formula; space group; method; remark; formation energy per atom [eV atom⁻¹]
trigonal GaAlNP; P3m1, #156; DFT-LDA; doubtful: it includes the strain energy of another functional's geometry; -0.48